Simulation summary

crystal	functional	remark	breaking Mo-Cl bond distance at the TS [Å]	absolute value of the transition-state imaginary frequency, frozen slab [1/cm]	net Bader charge of the adsorbate at the transition state [e]	ZPE correction to Ea,fwd [eV]
the reaction MoCp2Cl2* → MoCp2Cl* + Cl* on Mo(110)	rev-vdW-DF2	it probably has a faster way to split; further bonds break past the saddle	3.16	99	-1.77	-0.01